Simulation summary

According to DFT-PBE, SrPbS₂O₆ (Pm) has an average nearest-neighbor distance around Pb (CN = 9) of 2.772 Å and an average nearest-neighbor distance around Sr (CN = 9) of 2.745 Å. According to DFT-r2SCAN, 2H-Si₀.₅Ge₀.₅ has an enthalpy of mixing ΔH_mix with respect to pure P63/mmc silicon and P63/mmc germanium of 12.56 meV/atom. According to DFT-r2SCAN, a neutral Cl vacancy (V_Cl) (site 1 of 2) in a sheet of Zr₄N₄Cl₃Br (36-atom cell) has a thickness between the outermost atoms of 5.840 Å, an average nearest-neighbor outward relaxation at the defect site of 0.033 Å and a maximum host-atom displacement Δr_max of 0.067 Å. At the DFT-PBEsol level, ZrNb (P2₁/m) shows a density of states within about 0.2 eV of the Fermi energy of 1.454 states/eV per atom. At the DFT-PBE level, a (0001)-oriented surface of Li₃Al₂ (R3̄m) (18.8 Å film) shows a surface energy σ of 1.87 J/m². At the DFT-PBEsol level, a (0 0 1)-oriented surface of FeSi-type OsSi (4.7 Å film) shows an electron work function of 5.11 eV. According to GLLB-SC, a sheet of ordered WSe₁.₅S₀.₅ (Cm) (1 layer) has a calculated E_gap of 2.30 eV. At the DFT (LDA) level, WMoAgAl₅ (P4/mmm) shows an a-axis lattice constant of 3.813 Å and a c-axis length of 8.219 Å. At the DFT-PBE level, Sn replacing Ti (Sn_Ti) (next to 4 C and 2 N) in Ti₂CN (P4/mmm) (1 in 16) shows a density of states within about 0.4 eV of the Fermi energy of 0.311 states/eV per atom. At the DFT-PBE level, a (001) film of HfTa₂C₃ (about 10 Å thick ({110} on the underlying cubic axes), with Al for the outermost Ta) shows a density of states within about 0.2 eV of the Fermi energy of 0.543 states/eV per atom. At the PBEsol0 level, Al replacing Si (Al_Si) (site 1 of 2) in 4H-SiC (under +1% of biaxial strain in the (0001) plane, 1 in 16) (remark: doubtful) shows a total spin magnetic moment of the cell of 0.000 Bohr magnetons and a highest spin moment of any atom of 0.000 Bohr magnetons. According to DFT (LDA), a sheet of ZrSnSe₄ (P2/m) (2 layers) has a density of states within about 0.2 eV of the Fermi energy of 0.240 states/eV per atom. According to DFT-PBEsol, NiCu₆ (C2/m) (remark: doubtful: it includes the strain energy of another functional's geometry) has an enthalpy of formation of 0.01 eV per atom. At the BLYP level, a (112̄0)-oriented surface of LuYO₃ (P3m1) (7.2 Å film) shows a conduction band minimum below the vacuum level of 1.03 eV. According to DFT-PBE, Na₃Ag₂F₅ (Immm) has an electron effective mass m* of 0.50 m₀. At the DFT-PBE level, the (11-20) surface of Pb2SnS2Te (P3m1) (6.5 Å film) shows a surface energy σ of 0.35 J/m². At the DFT-r2SCAN level, As substituting for Si in ThCo2Si2 (I4/mmm) (1 in 10) shows a density of states within about 0.4 eV of the Fermi energy of 0.569 states/eV per atom, a total spin magnetic moment of the cell of 6.883 Bohr magnetons and a highest spin moment of any atom of 0.852 Bohr magnetons. According to DFT-HSE06, a neutral Bi-on-Fe antisite defect (Bi_Fe) in rhombohedral BiFeO₃ (R3c) (30-atom cell) has a calculated widest band gap in the vicinity of the Fermi level of 2.079 eV, a calculated energy gap between occupied and unoccupied states of 2.079 eV, a total spin magnetic moment of the cell of 5 Bohr magnetons and a highest spin moment of any atom of 4.131 Bohr magnetons. According to DFT-PBEsol, a neutral Zr-on-Ti antisite defect (Zr_Ti) in ordered Zr₀.₅Ti₀.₅Si₂ (Amm2) (30-atom cell) has a density of states within about 0.4 eV of the Fermi energy of 0.266 states/eV per atom. According to MACE-MPA-0 (machine-learned potential), RbH₂ZnOI₃ (Cc) has an enthalpy of formation of -1.15 eV per atom. According to HSE06@PBE, a neutral O vacancy (V_O) (site 6 of 6) in HgZnSeSO₈ (Pm) (24-atom cell) has a calculated widest band gap in the vicinity of the Fermi level of 3.433 eV and a calculated energy gap between occupied and unoccupied states of 3.433 eV. According to r2SCAN+D4, a sheet of Sb₂SeTe₂ (R3m) (1 layer) (remark: doubtful) has a VBM depth below vacuum of 5.56 eV. At the DFT-PBEsol level, ordered GeTe₀.₅S₀.₅ (P4/mmm) shows a maximum zone-centre phonon frequency ω_max of the modelled cell of 148.6 1/cm. According to DFT-PBE, a (0 1 0)-oriented surface of HfTiVN₃ (Imm2) (8.7 Å film) (remark: doubtful) has a highest spin moment of any atom of 0.725 Bohr magnetons. At the DFT-PBE level, a (0 0 1)-oriented surface of InScAl₂O₆ (P2₁/c) (5.1 Å film) shows a calculated smallest direct gap of 2.200 eV. As measured, SiO2 (amorphous) has an electron affinity of 0.9 eV (300 K, approximate). At the PBE0@PBE level, the (100) surface of SiO2 (I41/amd) (3.5 Å film) shows a conduction band minimum below the vacuum level of 2.28 eV. According to DFT-PBEsol, NiAl (R-3m) has a ρλ product along [001] of 7.271 10⁻¹⁶ Ω m². At the PBE+D3(BJ) level, a (112̄0)-oriented surface of GaAl₃PAs₃ (R3m) (8.0 Å film) shows a conduction band minimum below the vacuum level of 4.01 eV. At the DFT-PBE level, a (112̄0)-oriented surface of AgSbSeTe (P3m1) (6.4 Å film) shows a surface energy σ of 0.23 J/m². According to DFT-PBEsol, C replacing N (C_N) (next to 6 Ti) in Ti₃InN₄ (Pm3̄m) (1 in 16) has a density of states within about 0.4 eV of the Fermi energy of 0.428 states/eV per atom. According to DFT-r2SCAN, B2 CoGa (Pm-3m) has a density of states within about 0.4 eV of the Fermi energy of 0.500 states/eV per atom. At the DFT-r2SCAN level, a (112̄0)-oriented surface of In₂CS (R3m) (5.8 Å film) shows a surface energy σ of 0.96 J/m².